| Crystal | System | Functional | d$_{min}$(O_ads-Mo_surf) [angstrom] |
|---|---|---|---|
| acetone adsorbed on Mo(110), with half a layer of O in threefold hollows (2×1) | molecularly adsorbed at 0.89 per nm² | vdW-DF2 | 2.27 |